| formula | symmetry | system | functional | result |
|---|---|---|---|---|
| aluminium orthoborate (AlBO3) | P21/c, no. 14 | - | r²SCANh | E_f -2.95 eV per atom |
| LiYS2 | R-3m | (10-14) surface | r2SCAN meta-GGA | surface formation energy 0.52 J/m2 |
| Cs8AuTl6In5 | C2/c, no. 15 | - | r²SCAN+rVV10 | crystallographic density Dx 5.95 g/cc; signed distance to the hull of all other phases (positive above) 13 meV atom⁻¹; cohesive energy 2.14 eV per atom |
| ZnBe2Te3 | P63mc, no. 186 | (21-30) surface | r2SCAN meta-GGA | surface formation energy 0.38 J/m2 |